Calculated properties

ordered GeS0.5Te0.5 in Cm, #8 was studied in GGA-PBEsol, where its lattice constant a equals 7.129 Å, its b equals 3.982 Å, its c-axis lattice parameter equals 6.801 Å, its density ρ equals 5.557 g/cc, its mean nearest-neighbour (NN) spacing equals 2.593 Å and its β angle of the conventional unit cell equals 109.3 °.
hcp cobalt in P6_3/mmc, #194 was studied in EAM (force field), where its minimum optical phonon frequency ω_min at the Γ point (imaginary modes negative) equals 131.9 cm⁻¹.